DFT results

When BiO4Y (#14) is calculated with r2SCAN meta-GGA, the atomic volume is 13.4 Å3/atom. We ran r2SCAN+rVV10 on C14H8N2O8 (#41) and found that its C 2p orbital occupancy per atom is 2.5, its occupied C 2p band centre relative to the VBM is -5.08 eV, its H 1s orbital occupancy per atom is 0.6, its occupied H 1s band centre relative to the VBM is -6.51 eV, its O 2p orbital occupancy per atom is 4.7 and its occupied O 2p band centre relative to the VBM is -3.60 eV. When Au4Cu4Zn3 (#71) is calculated with r2SCAN meta-GGA, the interband ε2 averaged over 800–2500 nm is 25. When Fe3Ge2SiTi3 (#189) is calculated with r2SCAN meta-GGA, the Ge 4p orbital occupancy per atom is 3.2, the centre of gravity of the occupied Ge 4p states with respect to the Fermi energy is -3.47 eV, the Si 3p orbital occupancy per atom is 3.2 and the centre of gravity of the occupied Si 3p states with respect to the Fermi energy is -3.92 eV. When AcAgF8Hg2 (#119) is calculated with r2SCAN meta-GGA, the mean atoms-in-molecules (AIM) basin volume for Ag is 19.1 Å^3, the mean atoms-in-molecules (AIM) basin volume for Hg is 17.6 Å^3, the mean atoms-in-molecules (AIM) basin volume for Ac is 21.1 Å^3 and the mean atoms-in-molecules (AIM) basin volume for F is 13.7 Å^3. We ran r2SCAN+rVV10 on C6H6N2OS2 (#4) and found that its N 2p orbital occupancy per atom is 3.8, its occupied N 2p band centre relative to the VBM is -5.02 eV, its S 3p orbital occupancy per atom is 3.1 and its occupied S 3p band centre relative to the VBM is -4.40 eV. We ran r2SCAN meta-GGA on ScZrAuZn (Pmm2) and found that its ΔHf is -0.52 eV/atom. We ran r2SCAN meta-GGA on IrMg3Pd2Y3 (#189) and found that its absorptive part of the interband relative permittivity at 3 eV is 11 and its absorptive part of the interband relative permittivity at 5 eV is 5.2. We ran r2SCAN+rVV10 on Bi12Ir4Sn (#204) and found that its bare Drude plasma energy is 3.07 eV, its lowest plasmon energy ħω_pl is 14.38 eV, its solar absorptance at zero transmittance is 41 %, its luminous transmittance T_lum for a 10 nm thin film is 15 % and its interband ε2 averaged over 800–2500 nm is 32. When Br3H2IPu2 (#156) is calculated with r2SCAN+rVV10, the calculated lowest direct bandgap is 0.49 eV. When C6HfTa5 (#12) is calculated with r2SCAN meta-GGA, the minimum Ta–C interatomic distance is 2.22 angstrom and the minimum Hf–C interatomic distance is 2.26 angstrom. When O13P4Pb3 (#2) is calculated with r2SCAN meta-GGA, the CBM effective mass is 0.90 m0.